Calculated properties

crystal & symmetry & case & theory & remark & result \\
\hline
zirconium titanate & I-4m2 & +4.5% biaxial strain in the (001) plane & PET-OMat-S (machine-learned potential) & - & strain energy per atom 41.45 meV/atom; average in-plane stress (tensile positive) 10.94 GPa \\
double perovskite InAgCs2F6 & - & - & DFT (PBEsol) & - & total (electronic + ionic) dielectric constant 9 \\
tungsten trioxide & Cmcm & +1.6% biaxial strain in the (010) plane & vdW-DF-cx & - & strain energy per atom 7.353 meV/atom; average in-plane stress (tensile positive) 5.199 GPa \\
SnCa2Sb & Amm2 & - & PET-OMAD-S (machine-learned potential) & - & modulus of rigidity (Hill average) 19.99 GPa; VRH Young's modulus 51.41 GPa; ν (Hill average) 0.286; aggregate compressional wave velocity V_P 3.795 km/s; transverse acoustic velocity v_T in polycrystalline form 2.078 km/s; θ_D^el 225.2 K \\
Zn5Pb2STe6 & R3m & - & hybrid DFT (HSE06) & doubtful: the step to a band edge, which was taken from another method's bands, may not hold here & calculated smallest valence-to-conduction band gap at the same k-point 0.906 eV \\
Ga3InTeSe3 & P3m1 & at 6 GPa & MACE-MPA-0+D3(BJ) (machine-learned potential) & - & wavenumber of the lowest-lying optical phonon at the Brillouin zone centre (negative if imaginary) 14.61 cm^-1 \\
AgYLiP2 & Pmmm & +1% uniaxial strain along [010] & DFT (PBEsol) & - & calculated bandgap 0.0 eV \\
InGaS2 & - & sheet, +1% biaxial strain in its plane & DFT (PBEsol) & - & electron band mass 0.21 m0 \\
ReNbS2Se2 & P-6m2 & - & rSCAN & - & density of electronic states g(E) within roughly 0.2 eV on either side of the Fermi level 0.656 states/eV per atom \\
cubic calcium zirconate & Pm-3m & at 1.5 GPa & RPBE & - & calculated smallest valence-to-conduction band gap at the same k-point 3.723 eV \\
Cr3O & P-31c & -1.2% uniaxial strain along [0001] & DFT (PBEsol) & - & a 4.565 Å; c-axis lattice parameter 8.797 Å; mass density 7.196 g/cm³; mean distance to the closest neighbouring atom 1.976 Å; minimum distance from O to its nearest neighbors 1.973 Å; maximum first-shell bond length around oxygen 1.999 Å \\
Mo3WSSe7 & - & two-dimensional crystal, -2% biaxial strain in its plane & WC & - & harmonic mean of the directional hole effective masses 0.595 m0 \\